{"compound": "Sr2SeS2", "space_group": "C2/m", "method": "r2SCAN", "ρ [g/cc]": 3.869, "average distance from each atom to its closest neighbor [Å]": 2.745, "lattice parameter a [Å]": 7.824, "unit cell dimension b [Å]": 5.754, "length of lattice vector c [Å]": 6.154, "angle between the a and c axes of the conventional cell [deg]": 99.49}
{"compound": "ordered Cs1.5Rb0.5PdTeSe", "space_group": "P1, no. 1", "method": "r2SCAN", "ρ [g/cc]": 5.243, "average distance from each atom to its closest neighbor [Å]": 2.997, "lattice parameter a [Å]": 7.056, "unit cell dimension b [Å]": 7.121, "length of lattice vector c [Å]": 7.931, "mean separation ⟨d⟩ between tellurium and its 2 closest neighbors [Å]": 2.658}
{"compound": "MgRbCl3", "space_group": "Pm-3m, no. 221", "method": "HSE06", "ρ [g/cc]": 2.833, "average distance from each atom to its closest neighbor [Å]": 2.719, "lattice parameter a [Å]": 5.022, "mean Rb-site bond distance (CN = 12) [Å]": 3.551, "lab value": "MgRbCl3 (6H, P63/mmc): density 2.77 g/cm³ (single crystal)"}
{"compound": "CrP", "space_group": "I41md", "method": "PBEsol", "ρ [g/cc]": 5.790, "average distance from each atom to its closest neighbor [Å]": 2.302, "lattice parameter a [Å]": 3.009, "length of lattice vector c [Å]": 10.51, "mean Cr-site bond distance (CN = 6) [Å]": 2.304, "lab value": "CrP (Pnma): density 5.49 g/cm³ (X-ray)"}